First-principles data

Ta (space group Im-3m), interstitial Li by RPBE on r2SCAN geometries (remark: not checked against measurements) => heat of solution of Li from bulk lithium 3.97 eV
Y3Al5O12 garnet, N dopant on an O site (N_{O}) by DD-RSH-CAM (remark: the host's gap may be too wide; this method missed its lab check) => (+4/+3) defect level above the top of the valence band 2.69 eV, (+4/+3) defect level below the bottom of the conduction band 5.38 eV, (+3/0) defect level above the top of the valence band 2.95 eV, (+3/0) defect level below the bottom of the conduction band 5.13 eV
F-terminated Si(100)-(2×1) (one F per dimer atom), one impact of a neutral 75 eV Ar atom, incident along the normal, aimed at a point 0.1 Å from the middle of the widest gap between the top atoms, on a line that passes 1.89 Å from Si 1.2 Å below the top and 0.15 Å from Si 2.5 Å below the top, slab at 0 K, depths below the host's highest atom, negative above it by r2SCAN molecular dynamics (remark: one trajectory, not a mean) => kinetic energy (KE) of the bombarding particle after 0.7 fs 75.03 eV, kinetic energy (KE) of the bombarding particle after 4.1 fs 75.00 eV, kinetic energy (KE) of the bombarding particle after 7.5 fs 74.90 eV, kinetic energy (KE) of the bombarding particle after 10.9 fs 74.80 eV, kinetic energy (KE) of the bombarding particle after 14.4 fs 74.30 eV, kinetic energy (KE) of the bombarding particle after 17.8 fs 72.07 eV
the reaction Co(iPr-dad)2(g) + 2 SiH3CH3(g) → CoSi2(s) + 2 CH3CCH(g) + 4 C2H4(g) + 4 HCN(g) + 8 H2(g), iPr-dad: 1,4-diisopropyl-1,4-diazabutadiene by ωB97M-V with measured sublimation enthalpies and rev-vdW-DF2's formation energy of the solid (remark: this method missed its lab check) => ΔrH(298 K) 11.53 eV
BeO (beryllium oxide) (space group P6_3mc), wurtzite structure by DFT (PBEsol) => a 2.696 Å, unit-cell edge length c 4.379 Å
a-In–Ga–Zn–O with cation ratio In:Ga:Zn = 1:4:1, O atom (bonded to 1 In and 2 Ga; 3.45 Å from the defect) at an O vacancy holding one H (charge +1; as H on metal; the missing O was bonded to 1 In, 2 Ga and 1 Zn; nearest metals Ga at 1.8 Å, Zn at 2.1 Å, Ga at 2.3 Å, In at 2.4 Å and Ga at 3.5 Å) by HSE06 on r2SCAN geometries (remark: such values missed their lab check; a learned potential made the glass) => NQCC C_Q for ¹⁷O 5.45 MHz
clean GaN(10-10), surface N atom (bonded to 3 Ga, and to Al of the adsorbate; 0.2 Å above the adsorbate-free surface's top heavy atom; one of 2 alike) beside reacted AlMe2Cl (split into CH3AlCl (on Ga and N) and CH3 (on Ga)), coverage 1.01 per nm² by r2SCAN on r2SCAN+rVV10 geometries (remark: other products may be lower) => Q_Bader of N (ground state) -1.80 e, Bader charge of N with the core hole (hole charge included) -1.45 e, range of initial-state N 1s core-level shifts among like atoms (max − min) 0.24 eV
amorphous ternary oxide containing indium and zinc in a mole ratio of 1 to 1, O atom (bonded to 3 In and 1 Zn at 2.15 to 2.20 Å), defect-free, quenched sample 6 by r2SCAN meta-GGA (remark: such values missed their lab check; a learned potential made the glass; the sign means little, as η is near 1) => NQCC C_Q for ¹⁷O -3.57 MHz, quadrupolar asymmetry parameter ηQ 0.96
m-HfO2, complex of a Si dopant on a Hf site and an O vacancy defect (Si_{Hf}–Vac_{O}), on the O site with 3 Hf neighbours at a mean 2.08 Å, net spin 0 μB at charge -2 and 1 μB at charge -3, in a metastable form at charge -3 by r2SCAN + one-dimensional multiphonon theory with HSE06 coupling (remark: a lower electronic state was found; it has rearranged away from the named sites; one charge is never the lowest (negative U); such values missed their lab check badly, and real capture can be far faster) => σn (direct multiphonon, 300 K, q = -2) 4.1e-22 cm²
bare Ti(0001), ordered monolayer of the amine C4H11N (R-NH2 → RNH2*, R = butyl), 4.49 molecules per nm², 1 per cell by rev-vdW-DF2 (remark: r2SCAN+rVV10's magnetism here may be an artefact; without spin, though the layer may be magnetic) => number of gauche defects in the tails 0 per cell, mean molecule–substrate bond count 1 per molecule, length of the bond between the molecule's nitrogen atom and the surface titanium atom 2.24 Å
Be/Ti co-doped zinc-blende GaN (16.7% Be and 16.7% Ti, as fractions of cation sites), stress-free, one quasi-random Ga32Be8Ti8N48 cell by DFT-LDA (remark: not checked against measurements) => energy relative to the wurtzite-type (B4) structure 2.7 meV per formula unit
amorphous Ga2O3 (a-Ga2O3), O atom (bonded to 3 Ga; 2.70 Å from the defect) at an O vacancy with one H 2.9 Å away (charge -1; as H on metal; the missing O was bonded to 3 Ga; the metals nearest to the vacant site are Ga at 1.3 Å, Ga at 1.6 Å, Ga at 2.6 Å, Ga at 3.5 Å and Ga at 3.5 Å) by r2SCAN meta-GGA (remark: not checked against measurements; a learned potential made the glass; metals trap two of the electrons; without the cell's charged background, about 0.2 eV higher per unit of positive charge; with the core hole its sign may differ) => O 1s BE shift (initial state only) vs. mean O BE of the defect-free film 0.10 eV, O 1s BE shift (initial state only, same atom, defective minus pristine) -0.02 eV
hexagonal La2O3 (space group P-3m1), Mn on La's site, charge -1, spin 5/2, about C3v symmetry, nucleus: O with 5 La at 2.43 to 2.81 Å, 3.4 Å from the atom with the most spin, mean of 3 alike by r2SCAN on HSE06 geometries (remark: in a test radical the isotropic part was over 25% off the all-electron value) => ¹⁷O Fermi contact term -1.10 MHz, ¹⁷O anisotropic HFCC A_aniso (A∥ = A_iso + 2A_aniso) -0.53 MHz
fluorinated bixbyite In2O3(111), with 3.4 F per nm², ligand transfer F* + HBr → Br* + HF, which hands Br to a top In atom (originally bonded to 3 O and 3 F), 1.78 nm² cell by ωB97M-V//r2SCAN+rVV10 (remark: not checked against measurements) => energy of the most stable bound configuration located relative to reactants at infinite separation -1.88 eV, reaction energy from the deepest bound state found to the separated products 1.01 eV
2H-MoS2 (space group P6_3/mmc), complex of a P dopant on a S site and a Re dopant on a Mo site (P_{S}–Re_{Mo}), 2H polytype, at the measured lattice, charge 0, atom: P with 1 Re at 2.42 Å, 2 Mo at 2.44 Å and 2 S at 3.13 Å, part of the defect by r2SCAN ΔSCF (remark: such values missed their lab check, which had only other elements) => P 2p core-level binding energy shift relative to substitutional P on the S site in charge state -1 0.69 eV, P 2p BE shift due to initial-state effects, relative to the P-on-S defect at q = -1 0.65 eV, P 2p XPS shift due to final-state effects (referenced to phosphorus substituting for sulfur in the -1 charge state) 0.04 eV
amorphous Co35Mo65, melt-quenched, begun with parallel moments, atoms at rest by PBEsol + Kubo-Greenwood (remark: this method missed its lab check on glasses; a learned potential made the glass) => residual resistivity of the spin channel parallel to the starting moments 210 μΩ·cm, ρ0↓ with ↓ antiparallel to the starting moments 210 μΩ·cm
polar orthorhombic (Pca21) ZrO2 with La on 6.25% of the cation sites and compensating vacancies on 1.56% of the O sites, (001) film at 0% biaxial strain, one quasi-random Zr30La2O63 cell, uniform polarization reversal through the tetragonal structure by r2SCAN+rVV10 => mean anion travel with respect to the cation sublattice 0.492 Å, mean effective charge of an anion over its switching displacement -1.97 e
perovskite KNbO3, (111) film at -2% biaxial strain, space group R3m, pseudocubic axes a ≤ b ≤ c, single domain at 0 K and fixed strain by DFT-LDA (remark: the same calculation in r2SCAN+rVV10 missed its lab check; the cell is polar, so this may be a frozen ferroelectric's response) => directionally averaged static relative permittivity εr 95.4, static εr perpendicular to the film surface 73.5, zero-frequency relative permittivity along a 95.4, static dielectric constant along b 95.4, static k value in the c direction 95.4
cuprite Cu2O, complex of a N dopant on an O site and a N dopant on an O site (N_{O}–N_{O}), in its lowest form at each charge by r2SCAN meta-GGA (remark: the spin is unsure; the supercell may bias an open shell's anisotropy; not checked against measurements) => minimum principal component of the elastic dipole tensor for q = 0 (positive = expansive) -2.9 eV, intermediate principal elastic dipole component, charge 0 (sign convention: positive = expansive) -2.8 eV, maximum eigenvalue of the elastic dipole tensor Pij for q = 0 (positive = expansive) -0.5 eV
reaction of B(NH2)2(NHB(NH2)2) with HF in water to yield BF(NH2)2 and B(NH2)3, undissociated molecules at 1 mol/L in pure water, no explicit solvent by ωB97M-V/SMD//B3LYP-D4 (remark: checked against only a few measurements; the continuum hydrates HF too weakly) => free-energy change ΔG from reactants to products at 25 °C -70.4 kJ mol⁻¹, reaction energy (electronic, no ZPE or thermal corrections) -53.1 kJ mol⁻¹
reaction Rh(CH2CHCHCH2)(Cp)* → Rh(CH2CHCHCH2)* + (Cp)* on Rh(111) precovered with 1.9 (Cp) per nm², 1.57 nm² cell by rev-vdW-DF2 (remark: this method missed its lab check on clean surfaces' barriers; an adsorbate's ring lies on the surface, and has nearly left its metal; an adsorbed state may be short-lived; no saddle, as the path falls straight to the products; the top lies below the separated reactants or products) => ΔE_max of the proposed path vs. adsorbed reactant -0.03 eV
initially bare tetragonal SrTiO3(001), SrO-ended, after replacing 0.8 O per nm² by 2 Cl each, 1.21 nm² cell by r2SCAN+rVV10 (remark: from a provisional projection) => mean ICOHP in the starting surface of the strontium–oxygen back bonds that remain intact, surface Sr subsequently bonded to 1 added Cl -0.62 eV, ICOHP_avg,after of retained Sr–O back bonds for surface Sr coordinated by 1 added Cl -0.61 eV
ordered Hf0.5Zr0.5O2 (space group Pc), C dopant on an O site (C_{O}), on the O site with 2 Hf + 2 Zr neighbours at a mean 2.19 Å, net spin 0 μB at charge +2 and 1 μB at charge +1, in a metastable form at charge +1 by HSE06 hybrid DFT (remark: it has rearranged away from the named sites; one charge is never the lowest (negative U); the host also self-traps holes; such values missed their lab check) => PL band width W(0 K) for hole capture by the +1 state 0.49 eV
isolated Co atom adsorbed at the B-type ledge of Pd(111) (triangular microfacet geometry) by r2SCAN+rVV10 (remark: this method missed its lab check on metal adatoms; the adatom is metastable, as it's lower once it enters or rearranges the surface; the slab's magnetism may be an artefact) => atomic adsorption energy at the ascending step edge, relative to the free atom (negative if bound) -4.522 eV
a-In–Ga–Zn–O with cation ratio In:Ga:Zn = 10:1:1, In atom (bonded to 6 O; 3.78 Å from the defect) at interstitial H (charge -1; as a hydroxyl; nearest metals In at 2.7 Å, In at 2.8 Å, Zn at 2.9 Å, In at 3.2 Å and In at 3.3 Å) by r2SCAN meta-GGA (remark: not checked against measurements; a learned potential made the glass; it may ionize in a larger cell; metals trap two of the electrons, and in HSE06 such forms are almost never as stable as charge +1; without the cell's charged background, about 0.2 eV higher per unit of positive charge; with the core hole its sign may differ) => In 1s BE shift (initial state only) vs. mean In BE of the defect-free film 0.21 eV, In 1s BE shift (initial state only, same atom, defective minus pristine) -0.14 eV
CdTe (F-43m) with Cl replacing 1.56% of the Te atoms (2.3×10²⁰ cm⁻³), periodic array of neutral dopants, at the undoped r2SCAN+rVV10 lattice, site symmetry -43m by r2SCAN meta-GGA (remark: not checked against measurements) => average Cl nearest-neighbor distance 2.852 Å, distance of Cl from the ideal lattice position 0.00 Å, mean NN distance dNN of the replaced atom (undoped host) 2.822 Å
Ir36Ta24N40 (amorphous), melt-quenched by DFT (PBEsol) (remark: some light atoms bonded to each other; its elements have begun to separate, so it may depend on the cell's size; not fully relaxed; a learned potential made the glass) => gravimetric density 14.6 g/cm^3
a-Si3N4 slab carrying 4.3 F and 4.3 NH per nm² of surface, etch step (*N)2(*NH)SiF + HF(g) → (*N)(*NH)SiF2 + *NH (HF breaking the Si-N back bond (to *N)), at the Si that starts bonded to F at 1.59, N at 1.69, N at 1.80 and N at 1.84 Å, whose 1.80 Å bond breaks, 1.16 nm² cell by r2SCAN+rVV10 (remark: one patch of a glass that a learned potential made; one site of one small amorphous model; the surface is metastable, as it has a lower form) => pre-reaction highest occupied energy level of the slab with respect to vacuum -6.24 eV, lowest unoccupied level of the slab relative to the vacuum level before reaction -2.20 eV, Δμ⊥ per cell (initial surface → TS, outward positive) -0.18 e Å, TS Hirshfeld charge (reacting N atom) -0.28 e
a-In–Ga–Zn–O with cation ratio In:Ga:Zn = 2:1:1, O atom (bonded to 1 In and 1 Ga at 1.81 to 2.08 Å), defect-free, quenched sample 8 by HSE06 on r2SCAN geometries (remark: such values missed their lab check; a learned potential made the glass; the sign means little, as η is near 1) => NQCC C_Q for ¹⁷O -4.35 MHz
amorphous ternary oxide containing indium and gallium in a mole ratio of 3 to 1, Ga atom (with a share of the trapped electrons; neighbours O at 1.86, 1.88 and 1.89 Å; nearest metal In at 2.74 Å; 1.31 Å from the defect) at an O vacancy with one H 3.6 Å away (charge -1; as H on metal; the missing O was bonded to 3 In and 1 Ga; the metals nearest to the vacant site are Ga at 1.3 Å, In at 1.7 Å, In at 2.6 Å, In at 2.6 Å and In at 3.7 Å) by HSE06 ΔSCF on r2SCAN geometries (remark: not checked against measurements; a learned potential made the glass; metals trap two of the electrons, and in HSE06 such forms are almost never as stable as charge +1; without the cell's charged background, about 0.2 eV higher per unit of positive charge) => Ga 2p XPS binding energy shift vs. the mean over Ga atoms in the defect-free film -0.12 eV
amorphous ternary oxide containing indium and gallium in a mole ratio of 1 to 1, In atom (bonded to 6 O at 2.07 to 2.33 Å), defect-free, quenched sample 7 by HSE06 on r2SCAN geometries (remark: such values missed their lab check, which had only other elements; a learned potential made the glass) => C_Q(¹¹⁵In) 139 MHz
W2C (tungsten carbide) (space group P-31m), Hf dopant on a W site (Hf_{W}), rich limits set by the pure elements or spontaneous vacancies, ignoring other compounds by optB86b-vdW on r2SCAN geometries (remark: not checked against measurements) => Hf impurity formation energy in the W-rich limit, referenced to bulk Hf -1.43 eV, Hf impurity formation energy in the C-rich limit, referenced to bulk Hf -1.51 eV